DFT results

Q: What does HSE06 on r2SCAN geometries give for an In atom (neighbours O at 2.06, 2.10, 2.13, 2.18 and 2.23 Å; H at 2.30 Å; nearest metal Ga at 2.90 Å; 2.3 Å from the defect) at interstitial H (charge 0; as H on metal; nearest metals In at 2.3 Å, In at 2.5 Å, In at 2.6 Å, Ga at 2.7 Å and In at 2.8 Å) in InGaZnO4 (amorphous, low density, 4.75 g/cm³) (remark: a learned potential made the glass; the structure isn't a minimum in HSE06; this form is never the stable one in HSE06)?
A: The s-projected atomic spin population (PAW sphere) is -0.007 electrons, the p-orbital spin population in the atom's PAW sphere is -0.002 electrons and the d component of the site-projected spin magnetisation (PAW sphere) is 0.007 electrons.

Q: What does transition-state theory on RPBE//r2SCAN+rVV10 give for the reaction O-Sn(NMe2)3* → O-Sn(NMe2)(NMeCH2)* + HNMe2 (hydrogen transfer between ligands; following O-H* + Sn(NMe2)4 → O-Sn(NMe2)3* + HNMe2; the grafted Sn is bonded to one O of the surface) on α-cristobalite SiO2(101) with 4.9 single silanols per nm² (1.63 nm² cell) (remark: not checked against measurements; a lower path may exist)?
A: The log10(k/s⁻¹) at 100 °C is -15.5, the log10(k/s⁻¹) at 200 °C is -9.6, the log10(k/s⁻¹) at 300 °C is -5.8 and the log10(k/s⁻¹) at 400 °C is -3.1.

Task: estimate the r2SCAN+rVV10 result for Ru ad-cluster of 4 atoms on Pt(111) (lowest form found, unreacted with the surface) (remark: this method missed its lab check; the program warned about an electronic state).
Answer: formation energy per atom with respect to bulk metal 1.44 eV, energy released per atom on forming the adsorbed cluster from free gas-phase atoms (positive if exothermic) 5.23 eV and ΔE of fission into supported clusters of size 2 and 2 1.21 eV

Q: What does r2SCAN+rVV10//rev-vdW-DF2 give for the surface reaction H2O* + I* ⟶ HI* + OH* on the Ru(0001) slab (remark: the same calculation in rev-vdW-DF2 missed its lab check; the top lies below the separated reactants or products)?
A: The reaction barrier referenced to the separately adsorbed reactants is 1.93 eV.

Task: estimate the rev-vdW-DF2 result for the reaction Mo(EtCp)2* + O* → Mo(cyclo[C(CHCH3)CHCHCHCH])(EtCp)* + OH* on Mo(110) (remark: this method missed its lab check; the barrier may be too low, as DFT didn't follow the whole path).
Answer: reaction barrier referenced to the separately adsorbed reactants 2.01 eV

Q: What does HSE06 at r2SCAN's lattice give for N at an interstitial site next to C at an interstitial site (N_i–C_i) in Si (charge 0, Cs symmetry)?
A: The mean N–Si distance over 3 neighbors of the defect N atom in a 64-site cell with one k-point is 1.740 Å and the mean C–Si distance over 3 neighbors of the defect C atom in a 64-site cell with one k-point is 1.812 Å.

Task: estimate the PBEsol on r2SCAN+rVV10 geometries result for an m-ZrO2 (001) slab in vacuum (P21/c, 6 cation layers) (with 4 H2O taken up on each face per 27 Å² cell) (remark: not checked against measurements; some molecules are loosely bound and turn easily; sensitive to the arrangement of H).
Answer: abs. face-to-face vacuum-level offset 0.01 eV

Task: estimate the PBEsol at r2SCAN's lattice result for Ba on Hf's site next to N on O's site in monoclinic HfO2 (P21/c) (charge +2, at a 3-fold site of O, C1 symmetry).
Answer: mean separation of the defect's nitrogen atom from 2 neighbouring oxygen atoms 1.361 Å

Task: estimate the r2SCAN-D4//ωB97X-D3(BJ) result for the gas-phase DI channel e⁻ + TiCl3(NCO) → 2e⁻ + TiCl2(NCO)⁺ + Cl (remark: not checked against measurements).
Answer: thermochemical reaction threshold ΔE(0 K) 12.60 eV

Q: What does optB88-vdW//rev-vdW-DF2 give for the reaction CH3F(a) → CH3(a) + F(a) on PtSi(011), Si termination, b < a < c axis convention (remark: not checked against measurements)?
A: The reaction energy at infinite separation of the adsorbed species is -3.25 eV.

Task: estimate the r2SCAN+rVV10 result for the reaction Ru(chd)(CO)3 → Ru(chd)(CO)2* + CO (Ru(chd)(CO)3 = tricarbonyl(1,3-cyclohexadiene)ruthenium) on β-Si3N4(0001) with 6.0 OH and 6.0 NH per nm² (1.50 nm² cell) (remark: this method missed its lab check on barriers; the slab has a lower form).
Answer: activation energy from the adsorbed state 1.54 eV and transition-state energy referenced to the reactants at infinite separation 0.85 eV

Q: What does optB88-vdW//rev-vdW-DF2 give for CH3CH2CH3 adsorbed on the Si-terminated TaSi2(10-12) surface (remark: the same calculation in rev-vdW-DF2 missed its lab check on binding energies)?
A: The ΔG_ads (harmonic approximation, 200 °C, 10 Pa) is 0.65 eV, the ΔG_ads (harmonic approximation, 300 °C, 10 Pa) is 0.86 eV and the ΔG_ads (harmonic approximation, 400 °C, 10 Pa) is 1.06 eV.